Within PBEsol, neutral V(Zn) in a sheet of ZnBr₂ (36-site supercell) is found to have a valence band maximum below the vacuum level of 6.41 eV. Within AM05, the (110) surface of HgZnSSe (P2221) (16.3 Å film) is found to have a valence band maximum below the vacuum level of 5.49 eV. Within PBEsol, a (110)-oriented surface of ZrNH (F4̄3m) (film 7.0 angstroms in thickness) is found to have a valence band maximum below the vacuum level of 4.38 eV. A 2D sheet of InSbSe₃ was studied in LDA, where its valence band maximum below the vacuum level equals 5.48 eV. Within HSE12, a (112̄0) slab of KScSe₂ (roughly 14 angstroms thick, using the ordered phase's crystallographic axes, outermost potassium atoms replaced by cesium) is found to have a valence band maximum below the vacuum level of 4.26 eV. A (100)-oriented surface of Cs₂GeF₂Cl₄ (I4/mmm) (film 7.0 angstroms in thickness) was studied in LDA, where its valence band maximum below the vacuum level equals 6.84 eV. Within HSE06, a (001)-oriented surface of LaScO₃ (P2₁/m) (film 12.8 angstroms in thickness) is found to have a valence band maximum below the vacuum level of 6.20 eV. The (010) surface of PbCd3S4 (Cm) (8.4 Å film) was studied in HISS+SOC, where its valence band maximum below the vacuum level equals 5.96 eV.